Simulation summary

PBEsol on HSE06 geometries gives Nb_Si in 4H-silicon carbide [#186] (4H polytype, charge -1, spin 1, on the quasi-cubic site of Si, about C3v symmetry, nucleus: C with 3 Si at 1.83 to 1.84 Å and 1 Nb at 2.08 Å, 2.08 Å from the atom with the most spin, mean of 3 alike) a ¹³C isotropic hyperfine parameter a_iso of -4.27 MHz, a b(¹³C) (where A∥ = a + 2b) of 1.21 MHz and a spin density integrated over the atom's Voronoi cell of 0.058 electrons.